r²SCAN predicts that the Hg_Ga defect in Ga2Sc6N [Fm-3m] (1 out of 8) has a substitution energy of 0.12 eV.

HSE06 predicts that the Bi_Nb defect in Pt2Nb [Immm] (1 out of 9) has a substitution energy of 3.28 eV.